Computed values

Within SevenNet-l3i5 (machine-learned potential), the (010) surface plane of Hf-Au compound HfAu5 [Cmmm, orthorhombic] (6.0 Å thick) (remark: doubtful) is found to have an E_surf of 0.8 J/m².